First-principles data

Compound  Space group  Functional  Remark  Formation energy [eV per atom]
BaNi10Zr  P6/mmm  GGA-PBEsol  doubtful: it includes the strain energy of another functional's geometry  -0.03
N2P2Ti3  P21/m  LDA  -  -1.18